Calculated properties

* CuZn2GaS4 [I-4]: derived from our DFT code (r²SCAN) and from the RPA on formation and cohesion (on r²SCAN's orbitals) disagreement between the RPA's formation energy and the functional's 0.04 eV per atom
* SrZrAs2 [R-3m]: derived from our DFT code (r²SCAN) and from the RPA on formation and cohesion (on r²SCAN's orbitals) disagreement between the RPA's formation energy and the functional's 0.11 eV per atom
* TaVO3F4 [No. 9]: derived from our DFT code (r²SCAN) and from the RPA on formation and cohesion (on r²SCAN's orbitals) disagreement between the RPA's formation energy and the functional's 0.24 eV per atom
* strontium iridium arsenide (SrIrAs) [No. 109]: derived from our DFT code (r²SCAN) and from the RPA on formation and cohesion (on r²SCAN's orbitals) disagreement between the RPA's formation energy and the functional's 0.08 eV per atom
* ScRh3Al intermetallic [No. 12]: derived from our DFT code (r²SCAN) and from the RPA on formation and cohesion (on r²SCAN's orbitals) disagreement between the RPA's formation energy and the functional's 0.06 eV per atom
* strontium ruthenium arsenide (SrRu2As2) [No. 139]: derived from our DFT code (r²SCAN) and from the RPA on formation and cohesion (on r²SCAN's orbitals) disagreement between the RPA's formation energy and the functional's 0.09 eV per atom
* HfTiPd6 intermetallic [No. 225]: derived from ABINIT (r²SCAN) and from the RPA on formation and cohesion (on r²SCAN's orbitals) disagreement between the RPA's formation energy and the functional's 0.06 eV per atom
* vanadium phosphide (VP) [No. 109]: derived from our DFT code (r²SCAN) and from the RPA on formation and cohesion (on r²SCAN's orbitals) disagreement between the RPA's formation energy and the functional's 0.04 eV per atom